First-principles data

A two-dimensional crystal of PbZrBr$_6$ (biaxially strained in plane by -1.5%) was studied in rSCAN, where its calculated band gap E$_g$ equals 3.00 eV.
tetragonal HfZrO$_4$ (space group P$\bar{4}$m2) was studied in GGA-PBEsol, where its calculated band gap E$_g$ equals 4.22 eV.